DFT results

(101) surface of α-cristobalite SiO2 with 4.9 Q³ silanols per nm², reaction O-H* + ZnMe2 → O-ZnMe* + CH4 (first ligand exchange), calculated in a cell of 1.63 square nanometers / transition-state theory on HSE06-D3(BJ)//r²SCAN+rVV10 (remark: r2SCAN+rVV10 missed its lab check on barriers) / log10 of the reaction rate per free site (s⁻¹) from the gas phase at 1 Torr and 100 °C 0.1 / log10 of the reaction rate per free site (s⁻¹) from the gas phase at 1 Torr and 200 °C 0.3 / log10 of the reaction rate per free site (s⁻¹) from the gas phase at 1 Torr and 300 °C 0.5 / log10 of the reaction rate per free site (s⁻¹) from the gas phase at 1 Torr and 400 °C 0.6 / log_10 k(100 °C) for barrier crossing by the adsorbed reactant (k in s⁻¹) 4.9 / log_10 k(200 °C) for barrier crossing by the adsorbed reactant (k in s⁻¹) 6.5
H-terminated Ge(110), reaction Si2H6(g) + H* → Si2H5* + H2(g) (exchange with a surface group; the molecule's Si atom gives one of its own H atoms to the leaving group, and takes the surface's) at a surface Ge atom, cell cross-section 1.36 nm² parallel to the surface / transition-state theory on rev-vdW-DF2//r²SCAN+rVV10 (remark: not checked against measurements) / log10 of the reaction rate per free site in s⁻¹ from the gas at 1 Torr and 300 °C -12.0 / log10 of the reaction rate per free site in s⁻¹ from the gas at 1 Torr and 400 °C -9.6 / log10 of the reaction rate per free site in s⁻¹ from the gas at 1 Torr and 500 °C -7.8 / base-10 logarithm of the rate constant (s⁻¹) at 300 °C, with the adsorbed state as the initial state -3.8 / base-10 logarithm of the rate constant (s⁻¹) at 400 °C, with the adsorbed state as the initial state -1.3 / base-10 logarithm of the rate constant (s⁻¹) at 500 °C, with the adsorbed state as the initial state 0.6
clean GaAs (110), reaction Si2H6(g) → SiH3* + SiH3* (dissociative adsorption; SiH3 goes to the Ga atom and SiH3 to the As atom) at two bonded surface atoms (bare Ga and bare As), cell cross-section 1.35 nm² parallel to the surface / transition-state theory on HSE06-D3(BJ)//r²SCAN+rVV10 (remark: r2SCAN+rVV10 missed its lab check on barriers) / log10 of the reaction rate per free site in s⁻¹ from the gas at 1 Torr and 400 °C -2.7 / log10 of the reaction rate per free site in s⁻¹ from the gas at 1 Torr and 550 °C -1.8 / log10 of the reaction rate per free site in s⁻¹ from the gas at 1 Torr and 700 °C -1.2 / base-10 logarithm of the rate constant (s⁻¹) at 400 °C, with the adsorbed state as the initial state 3.6 / base-10 logarithm of the rate constant (s⁻¹) at 550 °C, with the adsorbed state as the initial state 5.1 / base-10 logarithm of the rate constant (s⁻¹) at 700 °C, with the adsorbed state as the initial state 6.1
β-Si3N4(0001) with 6.0 Si-H and 6.0 NH per nm², etch step (*N)2(*NH)SiH + H2O(g) → (*N)2SiH(OH)···*NH2 (H2O adding across the Si-N back bond (to *NH)), computational cell spanning 1.50 nm² in the surface plane / transition-state theory on r²SCAN+rVV10 (remark: this method missed its lab check on barriers) / log10 of the reaction rate per free site in s⁻¹ from the gas phase at 1 Torr and 25 °C -17.2 / log10 of the reaction rate per free site in s⁻¹ from the gas phase at 1 Torr and 250 °C -9.1 / log10 of the reaction rate per free site in s⁻¹ from the gas phase at 1 Torr and 600 °C -4.7 / log10 of the forward rate constant (s⁻¹) at 25 °C, starting from the adsorbed reactant -13.1 / log10 of the forward rate constant (s⁻¹) at 250 °C, starting from the adsorbed reactant -2.5 / log10 of the forward rate constant (s⁻¹) at 600 °C, starting from the adsorbed reactant 3.1
otherwise H-terminated Si(110), reaction SiHCl3(g) → SiCl3* + H* (dissociative adsorption) at two top atoms that face each other across a trough (bare Si and bare Si), cell cross-section 1.25 nm² parallel to the surface / transition-state theory on r²SCAN+rVV10 (remark: this method missed its lab check on barriers) / log10 of the reaction rate per free site in s⁻¹ from the gas at 1 Torr and 400 °C 2.3 / log10 of the reaction rate per free site in s⁻¹ from the gas at 1 Torr and 600 °C 2.3 / log10 of the reaction rate per free site in s⁻¹ from the gas at 1 Torr and 800 °C 2.4 / log10 of the reaction rate per free site in s⁻¹ from the gas at 1 Torr and 1000 °C 2.4 / base-10 logarithm of the rate constant (s⁻¹) at 400 °C, with the adsorbed state as the initial state 11.1 / base-10 logarithm of the rate constant (s⁻¹) at 600 °C, with the adsorbed state as the initial state 11.5
diamond(100)(2×1) with each dimer atom capped by one F, etch step H(g) → H (on its neighbour C), with the surface's C-C parted (the first reaction of H• near the C-C back bond of (*C)2(*CF)CF), simulation cell with a 1.01 nm² cross-section parallel to the surface / transition-state theory on HSE06-D3(BJ)//r²SCAN+rVV10 (remark: this method missed its lab check on barriers; a higher saddle may lie on the way; another bond may react more easily; semilocal DFT tends to lower or remove radicals' barriers) / log10 of the reaction rate per free site (s⁻¹) from the gas at 1 Torr and 25 °C -24.0 / log10 of the reaction rate per free site (s⁻¹) from the gas at 1 Torr and 250 °C -11.7 / log10 of the reaction rate per free site (s⁻¹) from the gas at 1 Torr and 600 °C -5.2
H-covered AlN(000-1) surface, reaction CH3(g) + H* → CH4(g) (abstraction by a radical) at a surface N atom, three-quarter H coverage of the outermost atoms, 1.00 nm² cell / transition-state theory on HSE06-D3(BJ)//r²SCAN+rVV10 (remark: r2SCAN+rVV10 missed its lab check on barriers) / log10 of the reaction rate per free site (s⁻¹) from the gas phase at 1 Torr and 1100 °C 3.4 / log10 of the reaction rate per free site (s⁻¹) from the gas phase at 1 Torr and 1350 °C 3.7 / log10 of the reaction rate per free site (s⁻¹) from the gas phase at 1 Torr and 1600 °C 3.9
Si0.5Ge0.5(100)(2×1) with two H per dimer (one on each atom), etch step (*Ge)2(*SiH)Ge• + NF3(g) → (*Ge)2(*SiH)GeF + NF2(g) (the dangling bond taking F from NF3), computational cell spanning 1.22 nm² in the surface plane / transition-state theory on HSE06-D3(BJ)//r²SCAN+rVV10 (remark: this method missed its lab check on barriers; one random arrangement of the alloy; semilocal DFT tends to lower or remove radicals' barriers) / log10 of the reaction rate per free site in s⁻¹ from the gas phase at 1 Torr and 25 °C -0.6 / log10 of the reaction rate per free site in s⁻¹ from the gas phase at 1 Torr and 250 °C 1.1 / log10 of the reaction rate per free site in s⁻¹ from the gas phase at 1 Torr and 600 °C 2.2 / log10 of the forward rate constant (s⁻¹) at 25 °C, starting from the adsorbed reactant 7.9
InF3(01-12) facet, ligand transfer F* + SiHCl(CH3)2 → H* + SiFCl(CH3)2, which hands H to a top In atom (originally bonded to 6 F), simulation cell with a 1.17 nm² cross-section parallel to the surface / transition-state theory on rev-vdW-DF2//r²SCAN+rVV10 (remark: r2SCAN+rVV10 missed its lab check on barriers; other bonds change too) / log10 of the reaction rate per free site (s⁻¹) from the gas at 1 Torr and 150 °C 2.4 / log10 of the reaction rate per free site (s⁻¹) from the gas at 1 Torr and 250 °C 2.0 / log10 of the reaction rate per free site (s⁻¹) from the gas at 1 Torr and 350 °C 1.8
bare anatase TiO2(001), etch step *TiBr2 + HBr(g) → *TiBr2-Br + H (on 1 O), where Br is shared with Ti (HBr splitting its H-Br bond; once the site has reacted with 2 HBr), 1.28 nm² cell / transition-state theory on RPBE//r²SCAN+rVV10 (remark: not checked against measurements; the reference surface relaxed to a lower form; the surface is metastable, as it has a lower form) / log10 of the reaction rate per free site (s⁻¹) from the gas at 1 Torr and 25 °C -25.7 / log10 of the reaction rate per free site (s⁻¹) from the gas at 1 Torr and 250 °C -13.6 / log10 of the reaction rate per free site (s⁻¹) from the gas at 1 Torr and 600 °C -7.1
fluorinated (-111) surface of monoclinic HfO2 with 18.3 F atoms per nm², ligand transfer F* + SiHCl(CH3)2 → H* + SiFCl(CH3)2, which hands H to a top Hf atom (originally bonded to 5 F and 3 O), simulation cell with a 1.31 nm² cross-section parallel to the surface / transition-state theory on RPBE//r²SCAN+rVV10 (remark: r2SCAN+rVV10 missed its lab check on barriers; the starting site has a lower form; the surface is metastable, as it has a lower form) / log10 of the reaction rate per free site (s⁻¹) from the gas at 1 Torr and 150 °C -18.9 / log10 of the reaction rate per free site (s⁻¹) from the gas at 1 Torr and 250 °C -15.4 / log10 of the reaction rate per free site (s⁻¹) from the gas at 1 Torr and 350 °C -13.0
bare Cu(110), reaction N2H4 → NHNH2* + H* (dissociative adsorption), 1.08 nm² cell / transition-state theory on rev-vdW-DF2//r²SCAN+rVV10 (remark: r2SCAN+rVV10 missed its lab check on barriers) / log10 of the reaction rate per free site in s⁻¹ from the gas at 1 Torr and 300 °C 4.0 / log10 of the reaction rate per free site in s⁻¹ from the gas at 1 Torr and 400 °C 3.6 / base-10 logarithm of the rate constant (s⁻¹) at 100 °C, with the adsorbed state as the initial state 1.4 / base-10 logarithm of the rate constant (s⁻¹) at 200 °C, with the adsorbed state as the initial state 3.9 / base-10 logarithm of the rate constant (s⁻¹) at 300 °C, with the adsorbed state as the initial state 5.5 / base-10 logarithm of the rate constant (s⁻¹) at 400 °C, with the adsorbed state as the initial state 6.6